Computed values

formula & space group & case & functional & remark & result \\
\hline
wet-etch step in which aqueous F⁻ breaks the Sc-N bond of the ScN cluster model ScCl$_{2}$(H$_{2}$O)-NHSc(OH)$_{2}$(H$_{2}$O) & - & extra explicit waters: 3, etchant: 1 M, path: new group binds to the metal first & LC-ωPBE-D3(BJ)/SMD//B3LYP-D4 & this method missed its lab check; includes the metal's uptake of water; the metal may hold too few waters; forms with a further bridge, which can be much lower, were left out & Gibbs free energy of association of the separated reactants into the reactant complex at 25 °C -74.8 kJ mol⁻¹; G$_{rel}$ of the 1st TS (forming Sc–F bond, 25 °C, zero at separated reactants) -47.3 kJ mol⁻¹; Gibbs energy with respect to the infinitely separated reactants of the intermediate with the bond intact and a new group other than water coordinated to the metal at 25 °C -103.9 kJ mol⁻¹; ΔG$_{TS2}$ (Sc-N breaking + H transfer, T = 25 °C, relative to the free reactants) -44.8 kJ mol⁻¹; relative Gibbs energy of the post-reaction complex (25 °C, separated reactants as zero) -159.7 kJ mol⁻¹ \\
initially bare Si(100), with buckled dimers (p(2×2)), after adsorbing 1.7 N per nm² & - & reaction N(g) → N(surface), 1.18 nm² cell & RPBE//r2SCAN+rVV10 & r2SCAN+rVV10 missed its lab check on metals; a rebuilt layer, which a real surface needn't reach & mean energy of reaction for building up this coverage from zero -5.75 eV \\
amorphous In-Ga-Zn oxide (In:Ga:Zn = 3:1:1) & - & O atom (bonded to 2 In and 1 Ga at 1.83 to 2.19 Å), defect-free, quenched sample 5 & LAK on r2SCAN geometries & such values missed their lab check; a learned potential made the glass & C_Q(¹⁷O) 4.49 MHz \\
a-InZnO (In:Zn = 1:2) & - & O atom (bonded to 1 In and 3 Zn; 3.25 Å from the defect) at interstitial H (charge -1; as H on metal; nearest metals Zn at 1.6 Å, Zn at 1.7 Å, In at 2.8 Å, Zn at 2.8 Å and Zn at 3.3 Å) & HSE06 on r2SCAN geometries & such values missed their lab check; a learned potential made the glass; usually not the lowest form at this charge & C_Q(¹⁷O) -1.51 MHz \\
free-standing (001) slab of antipolar orthorhombic (Pbca) HfO$_{2}$ with 6 cation layers & - & top and bottom surfaces each with 2 O swapped for as many NH per 52 Å², Miller indices of the 10.0 × 5.2 × 5.0 Å cell & r2SCAN+rVV10 & not checked against measurements; the bare film is only metastable; sensitive to the arrangement of H & IE shift vs. bare film (from bulk E$_{v}$, avg. of both faces) -1.05 eV \\
a-GaZnO (Ga:Zn = 1:1) & - & hydroxyl's O at interstitial H (charge -1; with two electrons trapped on metals) & r²SCAN & such values missed their lab check; a learned potential made the glass; some sites may ionize in a larger cell; most sites include a lasting rearrangement of the glass & average absolute quadrupolar coupling constant C_Q of O-17, 6 sites bonded to 2 Zn 6.02 MHz; average absolute quadrupolar coupling constant C_Q of O-17, 6 sites bonded to 3 Zn 4.16 MHz \\
otherwise H-covered Ge0.875Sn0.125(001)-2×1, strained to the lattice of Ge (−1.9%) & - & reaction Si2H6(g) → SiH3* + SiH3* (dissociative adsorption) at the two atoms of one dimer (bare Ge and bare Ge), 2.56 nm² cell & transition-state theory on rev-vdW-DF2//r2SCAN+rVV10 & r2SCAN+rVV10 missed its lab check on barriers; one random arrangement of the alloy & log10 of the rate in s⁻¹ per unoccupied site for gas-phase reactant at 1 Torr crossing the barrier at 300 °C 0.3; log10 of the rate in s⁻¹ per unoccupied site for gas-phase reactant at 1 Torr crossing the barrier at 400 °C 0.5; log10 of the rate in s⁻¹ per unoccupied site for gas-phase reactant at 1 Torr crossing the barrier at 500 °C 0.6; log10 k (s⁻¹) for barrier crossing from the adsorbed state, 300 °C 7.6; log10 k (s⁻¹) for barrier crossing from the adsorbed state, 400 °C 8.2; log10 k (s⁻¹) for barrier crossing from the adsorbed state, 500 °C 8.7 \\
reaction Rh(EtCp)(chd)* → Rh(EtCp)* + chd* on Rh(211) precovered with 7.9 O per nm² & - & 1.78 nm² cell, chd: 1,3-cyclohexadiene & rev-vdW-DF2 & this method missed its lab check on clean surfaces' barriers; the layer rearranges into a higher form than its reference, and a lower one may exist & apparent activation barrier, referenced to the gas-phase reactant -1.19 eV \\
cyclo[CH$_{2}$CH$_{2}$CH$_{2}$CH$_{2}$CH$_{2}$CH$_{2}$]_ads → cyclo[CH$_{2}$CH$_{2}$CH$_{2}$CH$_{2}$CH$_{2}$CH]_ads + H_ads at the Al/Ru-terminated RuAl(110) surface & - & - & rev-vdW-DF2 & not checked against measurements & energy change of the surface reaction, each species adsorbed on its own 0.11 eV \\
the reaction Zr(CH3O)(MeCp)* → Zr(CH3O)* + (MeCp)* on Al-terminated D023-ZrAl3(110) & - & - & rev-vdW-DF2 & this method puts whole depositions too far uphill & energy change of the surface reaction, each species adsorbed on its own 1.40 eV \\
Ni(tmeda)Cl$_{2}$ + Cl → Ni(CH$_{3}$N(CH$_{2}$)CH$_{2}$CH$_{2}$N(CH$_{3}$)CH$_{3}$)Cl$_{2}$ + HCl in the gas phase & - & tmeda: tetramethylethylenediamine & transition-state theory with Eckart tunneling on ωB97M-V//ωB97X-D3(BJ) & not checked against measurements; spin-contaminated; part of the path wasn't followed, so the barrier may be higher; a lower saddle may exist & log10 of the high-pressure-limit rate constant (cm³ molecule⁻¹ s⁻¹) at 100 °C -22.4; log10 of the high-pressure-limit rate constant (cm³ molecule⁻¹ s⁻¹) at 200 °C -20.5; log10 of the high-pressure-limit rate constant (cm³ molecule⁻¹ s⁻¹) at 300 °C -19.1; log10 of the high-pressure-limit rate constant (cm³ molecule⁻¹ s⁻¹) at 400 °C -18.2 \\
amorphous indium gallium zinc oxide with an atomic ratio of In:Ga:Zn = 4:2:3 & - & H atom (neighbours Zn at 1.69 Å (which has 2 O), Zn at 1.82 Å (3 O); nearest O at 2.54 and 2.58 Å) at an O vacancy with one H 2.2 Å away (charge -1; as H on metal; the missing O was bonded to 1 In, 1 Ga and 2 Zn; the metals nearest to the vacant site are Zn at 1.4 Å, Ga at 1.5 Å, Zn at 2.0 Å, In at 2.4 Å and Zn at 3.4 Å) & HSE06 on r2SCAN geometries & such values missed their lab check, which had only other elements; a learned potential made the glass; it may ionize in a larger cell; metals trap two of the electrons, and in HSE06 such forms are almost never as stable as charge +1; the sign means little, as η is near 1 & C_Q (e²qQ/h) of ²H 0.032 MHz; asymmetry η$_{Q}$ of the quadrupole coupling tensor 0.96 \\
zinc blende GaAs & F-43m, no. 216 & As self-interstitial, overall spin moment 0 μB when the defect charge is +1, 1 μB when it is 0, metastable arrangement when it is 0 & HISS & - & configuration-coordinate difference ΔQ between the q = +1 and q = 0 equilibrium geometries 13.33 amu^½ Å; largest shift in atomic position between the relaxed +1 and 0 charge states 0.76 Å \\
the aqueous cleavage of the Si-O bond of Si(C2H5)(CH3)2-OSiH3 (a cluster model of a silylated oxide or low-k film) by water (helped by H3PO4) & - & 3 further explicit waters, etchant at 1 mol/L, direct path with no adduct & PBE0-D3(BJ)/SMD//B3LYP-D4 & this method missed its lab check & Gibbs energy of activation at 25 °C taken as the largest increase from the reactants or any preceding minimum 102.2 kJ mol⁻¹; log10 of the reaction rate per bond in 1/s from the Eyring equation at 25 °C with 1 M etchant -5.1 \\
amorphous InGaZnO4 with 6.9 OH per nm² & - & Cl atom (in Cl2HHfO; bonded to Hf; accepting an H bond from O; one of 2 alike) of the adsorbed product of the step O-HfCl3* + H2O → O-HfCl2(OH)* + HCl (earlier: HfCl4 binds at O-H and loses Cl as HCl), coverage 0.86 per nm² & r2SCAN+rVV10 & one small patch, and a learned potential made the glass; the surface is metastable, as it has a lower form; the product may have lower forms & Cl-Hf bond distance 2.49 Å; H-bond distance as acceptor, measured to the H on the donor O 2.38 Å; height z (z = 0 at the top heavy atom of the adsorbate-free surface) 0.6 Å \\
wurtzite AlN & P63mc & Be on Al's site next to a vacancy of N, charge -1, spin 1/2, about Cs symmetry, nucleus: N with 4 Al at 1.88 to 1.91 Å, 1.91 Å from the atom with the most spin, mean of 2 alike & r2SCAN on HSE06 geometries & in a test radical the isotropic part was over 25% off the all-electron value & a$_{iso}$(¹⁴N) 15.6 MHz; nitrogen-14 anisotropic hyperfine parameter (A∥ − a)/2 1.21 MHz \\
Si$_{4}$O$_{5}$N$_{2}$-on-silicon system with (001) substrate orientation & - & Si atom (bonded to 2 O at 1.62 to 1.63 Å and 2 Si at 2.37 to 2.42 Å; bonded to the added O; 0.9 Å into the Si from the interface) at a regular Si-Si bond with added O (charge 0; 0.9 Å into the Si from the interface) in a stack & HSE06 ΔSCF & atoms' shifts narrowly missed their lab check; one small model of the interface; the frozen core made Si's shifts 12% too large in test molecules & Si 2p BE shift vs. the same atom without the defect 0.59 eV \\
amorphous Si2N2O with 1.7 NH2, 3.4 OH and 3.4 NH per nm² & - & band of the bend of OH bonded to Si (mixed with the rock of NH2 bonded to Si; antisymmetric Si-N stretch of NH bonded to two Si; the 3rd highest in wavenumber of 3 such; one mode per cell), 1.2 nm² cell & r2SCAN+rVV10 & such values missed their lab check in r2SCAN+rVV10; one small patch, and a learned potential made the glass & ν̃_harm 851 cm⁻¹ \\
the gas-phase oxygen transfer Ir(acac)(cod) + N2O → IrO(acac)(cod) + N2 & - & acac: acetylacetonate, cod: 1,5-cyclooctadiene & r2SCAN-D4//ωB97X-D3(BJ) & the same calculation in ωB97M-V missed its lab check on activation energies; strong spin-orbit coupling is left out; a far lower saddle may exist & H(TS) − H(separated reactants) at 298 K on the triplet (S = 1) surface 136.6 kJ mol⁻¹ \\
α-cristobalite SiO$_{2}$(101) with 4.9 Q³ silanols/nm² & - & Ni atom (in H3N2Ni; bonded to 2 N, and to 2 O of the surface) of the adsorbed product of the step O-Ni(acac)* + N2H4 → O-Ni(NHNH2)* + Hacac (earlier: Ni(acac)2 binds at O-H and loses acac as Hacac), adsorption density 0.61 nm⁻² & r2SCAN on r2SCAN+rVV10 geometries & the product may have lower forms & ground-state q$_{Bader}$(Ni) 0.86 e \\
RhAl & Pm-3m, no. 221 & S hopping between interstitial positions, H$_{2}$S/H$_{2}$ atmosphere at 1 bar per gas, treated as a dilute solid solution with no compound precipitation & r2SCAN + harmonic transition-state theory & not checked against measurements; the small cell strains the interstitial, raising its energy; the small cell strains the saddle, raising its energy & base-10 logarithm of the permeability in atoms per meter per second at 100 °C -68.3; base-10 logarithm of the permeability in atoms per meter per second at 400 °C -29.0; base-10 logarithm of the permeability in atoms per meter per second at 800 °C -10.7 \\
subsurface O interstitial in Si-terminated C49-TiSi$_{2}$(021) & - & axes a < c < b, the most weakly bound atom of an adsorbed layer of 9.8 O atoms/nm² (8 per cell), with the others left on the surface, most stable site 2.37 to 4.73 Å deep & rev-vdW-DF2 & this method missed its lab check on pure metals; the real surface would probably be partly covered by its own adatoms; the layer reconstructs the surface, and other reconstructions may be lower; a whole plane shifted sideways, so it may depend on the slab's size & E − E(O on surface) 2.26 eV \\
PbZrO$_{3}$ & Pbam, no. 55 & Zn incorporated on the Pb sublattice, 4-fold oxygen-coordinated 4g site, mean bond distance 2.50 Å & G₀W₀@r2SCAN + r2SCAN relaxation energies & may be too deep; the host's gap is unsure; not converged with the cell's size; not checked against measurements & (0/2−) CTL above the VBM 3.48 eV \\
an O vacancy with added H near the interface of HfO2/SiO2 on Si(001) (model 2) & - & 1.0 Å into the amorphous SiO2 from interface 1, the upper (001) face of Si against SiO2 & HSE & one site in one model & M$_{tot}$ (spin) for charge state +1 0.00 μ_B; minimum bond length at the H atom (H–Si bond), charge state +1 1.544 Å; atomic charge of H in the intrinsic atomic orbital basis, charge state +1 -0.22 e \\
4H-SiC(0001), with one OH on each top Si atom & - & surface O atom (bonded to Si, and to W of the adsorbate; 0.1 Å above the adsorbate-free surface's top heavy atom) beside the adsorbed product of the step O-H* + WF6 → O-WF5* + HF, coverage 1.02 per nm² & r2SCAN ΔSCF on r2SCAN+rVV10 geometries & its lab check passed, but had no case like this; an idealized termination; the product may have lower forms & O 1s binding energy (referenced to the vacuum level of the adsorbate-free surface, calibrated to one measured line) 537.15 eV \\
first intermediate in the aqueous oxidation of the Ge-Si bond of Ge(OH)3-SiH3 (a cluster model of SiGe) by H2O2 with F⁻ & - & 3 further explicit waters, etchant at 1 mol/L, its parts already together, multistep oxidation; at this point: with the bond whole & ωB97M-V/SMD//B3LYP-D4 & - & Ge–Si(leaving group) Wiberg bond index 0.84; IAO partial charge of the central Ge 1.25 e; leaving-silicon IAO charge 0.58 e \\
Mg$_{3}$CdTe$_{4}$ & P-43m, no. 215 & Cr incorporated on the Cd sublattice, alloy with an ordered atomic arrangement & DD-RSH-CAM & spin-orbit coupling matters here, and is left out; less sure for a partly filled d or f shell; a charge may not be stable; this method missed its lab check & (+/0) CTL above the VBM 0.05 eV; (+/0) CTL below the CBM 3.31 eV \\
amorphous SiOₓ with x = 1.5 (modelled as Si44O66) & - & reaction Si-O + HCl → Si-Cl + H-O of one molecule with one Si-O bond, at one 1.63 Å bond picked as typical, with the attacked Si bonded to 4 O, and the leaving O to 2 Si at an angle of 156° to the bond, before the molecule comes & r2SCAN+rVV10 & the glass is a bond-switching model & Bader charge on the attacked Si atom 3.27 e; net atomic charge of the leaving O from Bader analysis -1.64 e \\
Al4Sb3As & P-43m & Rh on Al's site, an ordered alloy & r2SCAN+rVV10 & this charge state isn't settled & Bader charge on Rh for defect charge state q = +2 -0.31 e; Bader charge on Rh for defect charge state q = 0 -0.33 e; Bader charge on Rh for defect charge state q = -1 -0.33 e \\
amorphous indium gallium zinc oxide with an atomic ratio of In:Ga:Zn = 3:2:1 & - & In atom (bonded to 6 O at 2.14 to 2.28 Å), defect-free quenched configuration #7 & LAK on r2SCAN geometries & such values missed their lab check, which had only other elements; a learned potential made the glass & ¹¹⁵In nuclear quadrupole coupling constant (C_Q) -131 MHz \\
single Fe adatom supported on a MoSe$_{2}$ monolayer sheet & - & - & r2SCAN+rVV10 & - & nearest-neighbor Se distance at the saddle point of the minimum-barrier hop 2.38 Å; vertical distance above the clean surface's outermost atom at the saddle of the minimum-barrier hop 1.68 Å; Bader charge at the saddle point of the lowest-barrier hop 0.46 e; magnitude of the adatom's Hirshfeld magnetic moment (spin only) at the easiest hop's transition state 3.53 μ_B \\
a-InZnO (In:Zn = 5:1) & - & O atom (neighbours Zn at 1.86 Å (which has 4 O), In at 2.03 Å (5 O), In at 2.12 Å (5 O); 2.11 Å from the defect) at an O vacancy (charge +2; the missing O was bonded to 3 In; nearest metals In at 2.1 Å, In at 2.1 Å, In at 2.7 Å, Zn at 3.0 Å and In at 3.8 Å), spectrum broadened by 1 eV, photon energies calibrated using the experimental ZnO peak & LAK with a full core hole on r2SCAN geometries & not checked against measurements; a learned potential made the glass & O K-edge XANES peak height (absolute cross section, peak 1 of 2) 1.06 Mb; O K-edge XAS peak cross-section (peak 2 of 2) 0.68 Mb \\